Computed values

## LaPt5 [P6/mmm]
r2SCAN results
modulus of rigidity (G): 77 GPa
Young's modulus: 203 GPa

## As4Ga2Sr3 [C2/c]
r2SCAN results
modulus of rigidity (G): 28 GPa
Young's modulus: 70 GPa

## trisilicon tetranitride (Si3N4) [R3c]
PBE results
modulus of rigidity (G): 132 GPa
Young's modulus: 331 GPa
expt.: Si3N4 (phase not stated): shear modulus = 123 GPa, Young's modulus = 310 GPa (bulk ball)

## trirutile-type lithium hexafluorogermanate
r2SCAN results
modulus of rigidity (G): 35.1 GPa
Young's modulus: 88 GPa

## AgCl2Cs [Cmcm]
r2SCAN results
modulus of rigidity (G): 8 GPa
Young's modulus: 21 GPa

## NiSeV [Pnma]
PBE results
modulus of rigidity (G): 26 GPa
Young's modulus: 72 GPa

## As2KSn2 [P6_3/mmc]
r2SCAN results
modulus of rigidity (G): 11 GPa
Young's modulus: 29 GPa

## BiTeU [P4/nmm]
r2SCAN+rVV10 results
modulus of rigidity (G): 35 GPa
Young's modulus: 89 GPa

## Mg3Ti4V2N9 [I41/a], no spin
r2SCAN results
modulus of rigidity (G): 179 GPa
Young's modulus: 432 GPa

## AgNaO2 [Cmcm]
r2SCAN+rVV10 results
modulus of rigidity (G): 19 GPa
Young's modulus: 52 GPa

## orthorhombic tungsten diphosphide
r2SCAN results
modulus of rigidity (G): 144 GPa
Young's modulus: 348 GPa

## NiS3TaTl [Cmcm]
r2SCAN+rVV10 results
modulus of rigidity (G): 33.4 GPa
Young's modulus: 84.8 GPa